First-principles data

Crystal  Theory  d_TS(C–C) of the breaking bond [Å]  Magnitude of the TS imaginary frequency with the slab atoms held fixed [1/cm]  net charge on the adsorbate at the saddle point (Bader partitioning) [e]  Zero-point energy contribution to the forward activation barrier [eV]
CHCHCCHCHCHC(a) → CCHCHCHC(a) + C2H2(a) on the rhodium (100) surface  rev-vdW-DF2  2.00  455  -0.90  -0.08
bond cleavage in CCHCHCC* yielding CHCHC* and C2* on the Sc/Si-terminated (010) facet of ScSi (axes chosen so that c < a < b)  rev-vdW-DF2  1.92  285  -3.81  -0.05